Task: estimate the DD-RSH-CAM result for Re_Ga in monoclinic ordered Ga0.125Al0.875N (space group Cm) (an ordered alloy).
Answer: emission FWHM at 300 K for electron capture in charge state +2 0.63 eV

Task: estimate the DD-RSH-CAM result for Sb_Al in cubic ordered Ga0.875Al0.125As (space group F-43m) (an ordered alloy).
Answer: emission FWHM at 300 K for hole capture in charge state +1 0.25 eV

Task: estimate the DD-RSH-CAM result for Pt_Al in luzonite-type Ga0.75Al0.25As (an ordered alloy) (remark: a lower state may be missing).
Answer: emission FWHM at 300 K for electron capture in charge state 0 0.23 eV

Q: What does DD-RSH-CAM give for Fe on Ge's site in rutile GeO2 (space group P42/mnm) (remark: this method missed its lab check on levels)?
A: The emission FWHM at 300 K for electron capture in charge state 0 is 0.68 eV.

Task: estimate the DD-RSH-CAM result for Ta_Si in zinc-blende Ge0.5Si0.5.
Answer: emission FWHM at 300 K for hole capture in charge state -1 0.18 eV

Q: What does DD-RSH-CAM give for Ta_i in zircon-type ZrSiO4 (remark: a lower state may be missing; a charge may not be stable; this method missed its lab check on levels)?
A: The emission FWHM at 300 K for electron capture in charge state +4 is 0.69 eV.

Q: What does DD-RSH-CAM give for Mo_Mg in orthorhombic ordered Mg0.5Zn0.5O (space group Pmc21) (an ordered alloy)?
A: The emission FWHM at 300 K for electron capture in charge state +3 is 0.86 eV.

Q: What does HSE give for Ir_Pb in rhombohedral ordered PbZr0.5Ti0.5O3 (space group R3m) (on the 3a site with 9 O neighbours at a mean 2.77 Å) (remark: a lower state may be missing)?
A: The emission FWHM at 300 K for electron capture in charge state 0 is 0.61 eV.

Q: What does DD-RSH-CAM give for Ba_Ga in gallium phosphide (remark: this method missed its lab check on levels)?
A: The emission FWHM at 300 K for electron capture in charge state 0 is 0.31 eV.

Task: estimate the DD-RSH-CAM result for N_O in tetragonal hafnium silicate (space group I41/amd) (remark: this method missed its lab check on levels).
Answer: emission FWHM at 300 K for electron capture in charge state 0 0.79 eV

Q: What does DD-RSH-CAM give for Sb_C in orthorhombic silicon carbodiimide nitride (space group Aea2) (remark: this method missed its lab check on levels)?
A: The emission FWHM at 300 K for electron capture in charge state 0 is 0.65 eV.

Task: estimate the HSE result for Hf_Zn in zinc-blende ZnS (space group F-43m).
Answer: emission FWHM at 300 K for hole capture in charge state +1 0.34 eV

Task: estimate the DD-RSH-CAM result for Ni_Li in LiNbO3-type lithium tantalate (remark: this method missed its lab check on levels).
Answer: emission FWHM at 300 K for electron capture in charge state +2 0.73 eV

Task: estimate the DD-RSH-CAM result for interstitial Pd in wurtzite CdSe (space group P63mc) (remark: a lower state may be missing; this method missed its lab check on levels).
Answer: emission FWHM at 300 K for electron capture in charge state +1 0.32 eV

Q: What does DD-RSH-CAM give for Br on O's site in tetragonal BaTiO3 (space group P4mm) (on the 1b site with 2 Ti neighbours at a mean 2.05 Å) (remark: the perfect host is probably unstable at 0 K; this method missed its lab check on levels)?
A: The emission FWHM at 300 K for hole capture in charge state 0 is 0.67 eV.

Q: What does HSE give for I on Sb's site in Al4Sb3As (space group P-43m) (an ordered alloy) (remark: a charge may not be stable)?
A: The emission FWHM at 300 K for hole capture in charge state +1 is 0.41 eV.

Task: estimate the DD-RSH-CAM result for Mn_B in cubic boron phosphide (remark: this method missed its lab check on levels).
Answer: emission FWHM at 300 K for hole capture in charge state -1 0.23 eV

Q: What does HSE give for Ce_Zr in ordered Hf0.5Zr0.5O2 (space group Cmmm) (remark: not checked against measurements)?
A: The emission FWHM at 300 K for hole capture in charge state -1 is 0.73 eV.

Q: What does HSE give for Cr_Mg in cubic ordered Mg0.25Zn0.75Se (space group P-43m) (an ordered alloy) (remark: this method missed its lab check on levels)?
A: The emission FWHM at 300 K for electron capture in charge state +1 is 0.35 eV.

Q: What does HSE give for Se_O in normal spinel magnesium aluminate?
A: The emission FWHM at 300 K for electron capture in charge state +1 is 0.74 eV.